DFT results

r2SCAN+rVV10 predicts that C10H9N3 in P-1 has a hole mass (at 4° from [1−1−1]) of 4.9 m_e, a hole mass (at 10° from [01−1]) of 16 m_e and a hole mass (at 10° from a) of 24 m_e. DFT (r2SCAN) predicts that CsVO$_2$(SO$_4$) in Pbcm has a hole mass (along a) of 5.7 m_e, a hole mass (along c) of 25 m_e and a hole mass (along b) of 30 m_e. DFT (r2SCAN) gives Na$_3$Si$_3$N$_5$ in P-1 a hole mass (at 17° from b) of 2.1 m_e, a hole mass (at 9° from the normal to the bc plane) of 3.0 m_e and a hole mass (at 4° from c) of 5.5 m_e. r2SCAN+U gives Ca$_8$Mn$_5$Ti$_3$O$_{24}$ in P4/mmm a hole mass (in the ab plane) of 1.1 m_e and a hole mass (along c) of 12 m_e. DFT (r2SCAN) predicts that CaMgBe$_2$H$_8$ in P-3 has a hole mass (in the ab plane) of 2.3 m_e and a hole mass (along c) of 1.4 m_e. r2SCAN+rVV10 gives Ag₂ZnSnTeS₃ in Cm, No. 8 a hole mass (along b) of 0.29 m_e, a hole mass (at 7° from the normal to the ab plane) of 2.2 m_e and a hole mass (at 7° from a) of 19 m_e. r2SCAN+rVV10 predicts that KYMgSe$_3$ in Cmcm has a hole mass (along b) of 1.1 m_e, a hole mass (along a) of 1.2 m_e and a hole mass (along c) of 4.9 m_e. r2SCAN+rVV10 gives Tl2U2Se5 in Cmce a hole mass (along c) of 3.2 m_e, a hole mass (along a) of 3.7 m_e and a hole mass (along b) of 4.0 m_e.